When CuN$_{2}$H$_{6}$Br [C2/c] is calculated with r²SCAN+rVV10, the nearest neighbours (N–H) is 1.02 Å, the nearest neighbours (Cu–N) is 1.89 Å and the nearest neighbours (H–Br) is 2.44 Å.
We ran r²SCAN+U+rVV10 on CrPbTl$_{2}$Cl$_{6}$ [P$\bar{1}$] and found that its nearest neighbours (Cr–Cl) is 2.40 Å, its nearest neighbours (Pb–Cl) is 2.84 Å and its nearest neighbours (Tl–Cl) is 3.21 Å.
When V$_{2}$ZnO$_{4}$ [P1] is calculated with r²SCAN+U, the nearest neighbours (V–O) is 1.90 Å and the nearest neighbours (Zn–O) is 1.96 Å.
We ran r²SCAN+rVV10 on La4ThP5 [I4/m] and found that its nearest neighbours (Th–P) is 2.93 Å and its nearest neighbours (La–P) is 3.00 Å.
When Mn$_{12}$Y$_{2}$As$_{7}$ [P$\bar{6}$] is calculated with r²SCAN, the nearest neighbours (Mn–As) is 2.44 Å and the nearest neighbours (Y–As) is 2.98 Å.
We ran r²SCAN+rVV10 on C$_{8}$H$_{2}$CdCl$_{2}$O$_{4}$ [P2$_{1}$/c] and found that its nearest neighbours (H–C) is 1.08 Å, its nearest neighbours (C–O) is 1.26 Å, its nearest neighbours (C–C) is 1.39 Å, its nearest neighbours (C–Cl) is 1.71 Å and its nearest neighbours (Cd–O) is 2.26 Å.
We ran r²SCAN on InBi$_{2}$Ba$_{3}$O$_{9}$ [P$\bar{3}$m1] and found that its nearest neighbours (Bi–O) is 2.11 Å, its nearest neighbours (In–O) is 2.14 Å and its nearest neighbours (Ba–O) is 3.01 Å.
When NaKPo [Pnma] is calculated with r²SCAN+rVV10, the nearest neighbours (Na–Po) is 3.18 Å and the nearest neighbours (K–Po) is 3.60 Å.
We ran r²SCAN on Pt$_{9}$Cr$_{2}$Hf [P4/mmm] and found that its nearest neighbours (Cr–Pt) is 2.72 Å, its nearest neighbours (Pt–Pt) is 2.77 Å and its nearest neighbours (Hf–Pt) is 2.79 Å.
We ran r²SCAN on VLi$_{2}$NaS$_{4}$ [I$\bar{4}$2m] and found that its nearest neighbours (V–S) is 2.15 Å, its nearest neighbours (Li–S) is 2.46 Å and its nearest neighbours (Na–S) is 2.81 Å.
When Ni$_{9}$Hf$_{2}$La [R$\bar{3}$m] is calculated with r²SCAN, the nearest neighbours (Ni–Ni) is 2.36 Å, the nearest neighbours (Hf–Ni) is 2.76 Å and the nearest neighbours (La–Ni) is 2.82 Å.
When Rb2Na2ThS4 [C2/m] is calculated with r²SCAN+rVV10, the nearest neighbours (Na–S) is 2.65 Å, the nearest neighbours (Th–S) is 2.80 Å and the nearest neighbours (Rb–S) is 3.35 Å.
When U$_{2}$TlK$_{3}$Se$_{6}$ [C2/m] is calculated with r²SCAN+rVV10, the nearest neighbours (U–Se) is 2.68 Å, the nearest neighbours (K–Se) is 3.16 Å and the nearest neighbours (Tl–Se) is 3.20 Å.
We ran r²SCAN on Mg5PaN5 [C2/m] and found that its nearest neighbours (Mg–N) is 2.08 Å and its nearest neighbours (Pa–N) is 2.22 Å.
We ran r²SCAN on Ag$_{3}$PtY$_{4}$ [Pmm2] and found that its nearest neighbours (Y–Pt) is 2.86 Å, its nearest neighbours (Ag–Ag) is 2.94 Å, its nearest neighbours (Pt–Ag) is 2.96 Å and its nearest neighbours (Y–Ag) is 2.98 Å.
When In$_{9}$Pd$_{2}$Sr$_{3}$ [Immm] is calculated with r²SCAN, the nearest neighbours (Pd–In) is 2.80 Å, the nearest neighbours (In–In) is 2.91 Å, the nearest neighbours (Sr–Pd) is 3.43 Å and the nearest neighbours (Sr–In) is 3.48 Å.
We ran r²SCAN+rVV10 on C$_{8}$H$_{8}$N$_{2}$O$_{4}$S$_{2}$ [P2$_{1}$/c] and found that its nearest neighbours (C–H) is 1.09 Å, its nearest neighbours (C–O) is 1.21 Å, its nearest neighbours (C–N) is 1.37 Å and its nearest neighbours (C–S) is 1.63 Å.
When TbErW2N6 [C2/c] is calculated with r²SCAN, the nearest neighbours (W–N) is 1.78 Å, the nearest neighbours (Er–N) is 2.26 Å and the nearest neighbours (Tb–N) is 2.35 Å.
We ran r²SCAN+U+rVV10 on CrInScCl$_{6}$ [C2] and found that its nearest neighbours (Cr–Cl) is 2.40 Å, its nearest neighbours (Sc–Cl) is 2.44 Å and its nearest neighbours (In–Cl) is 3.04 Å.
We ran r²SCAN+rVV10 on V3O2Te4 [C2/m] and found that its nearest neighbours (V–O) is 1.85 Å and its nearest neighbours (V–Te) is 2.74 Å.
We ran r²SCAN on PdCuZnIn [F-43m] and found that its nearest neighbours (Cu–Zn) is 2.70 Å, its nearest neighbours (Pd–In) is 2.70 Å and its nearest neighbours (Pd–Zn) is 2.70 Å.
When Ga$_{2}$Ag$_{4}$La [Cmmm] is calculated with r²SCAN, the nearest neighbours (Ga–Ga) is 2.46 Å, the nearest neighbours (Ag–Ga) is 2.62 Å and the nearest neighbours (La–Ga) is 3.40 Å.
We ran r²SCAN on Sc2ZnAl2 [C2/m] and found that its nearest neighbours (Zn–Al) is 2.49 Å and its nearest neighbours (Sc–Al) is 2.89 Å.
When NiHf$_{2}$N [Cmcm] is calculated with r²SCAN, the nearest neighbours (Hf–N) is 2.18 Å and the nearest neighbours (Ni–Ni) is 2.39 Å.